Computed values

Pt2AgIn (I4/mmm) / r2SCAN / phonon-limited resistivity at 300 K along the best direction in r2SCAN 2.88 μΩ cm / ratio of the highest to the lowest resistivity by direction in r2SCAN 1.73 / phonon-limited resistivity at 77 K by Ziman's formula in r2SCAN 0.83 μΩ cm / rise of the phonon-limited resistivity with temperature at 300 K in r2SCAN 0.345 % per K / Drude lifetime of the electrons at 300 K in r2SCAN 24.5 fs / plasma energy in r2SCAN 7.06 eV
Ba2TiSnO6 (Amm2) / r2SCAN+rVV10 / formation energy -3.03 eV/atom
Cu2PdSn (F-43m) / r2SCAN+rVV10, from the optical spectrum / plasma energy of the free electrons 8.18 eV
LiZrPt2 (Fm-3m) / r2SCAN / theoretical band gap 0.00 eV
InGe7 (P-43m), element: In / PBEsol, harmonic / lowest optical phonon at Γ (negative if imaginary) by PBEsol 54 cm⁻¹ / highest phonon at Γ without the LO shift by PBEsol 244 cm⁻¹ / lowest phonon among the waves that double the cell (negative if imaginary) by PBEsol 44 cm⁻¹ / most imaginary phonon (negative, or 0 if there is none) by PBEsol 0 cm⁻¹ / top of the phonon spectrum by PBEsol 244 cm⁻¹ / mean phonon frequency by PBEsol 157 cm⁻¹
Ti3Si (P63/mmc) / r2SCAN / volume 15.4 Å³/atom
thallium triiodide (Pnma) / r2SCAN+rVV10 / density-of-states mass of the electrons 1.87 mₑ / electron mass in the lightest direction 0.85 mₑ / electron mass in the heaviest direction 2.06 mₑ / electrons' distance to the next band at their edge 0.02 eV / density-of-states mass of the holes 3.06 mₑ / hole mass in the lightest direction 0.73 mₑ
ThIrPd2 (P4/mmm) / r2SCAN / volume 18.1 Å³/atom